First-principles data

At the mBEEF level, TaVNbRu (P4mm) shows a density of states within about 0.2 eV of the Fermi level of 0.657 states/eV per atom and a mean Fermi velocity of 4.300 10⁵ m/s.
According to PBEsol, SnGe (P-6m2) (+0.75% uniaxial strain along [0001]) has a density of states within about 0.2 eV of the Fermi level of 0.058 states/eV per atom, an energy relative to the unstrained cell of 0.556 meV/atom and a uniaxial stress, positive in tension of 0.812 GPa.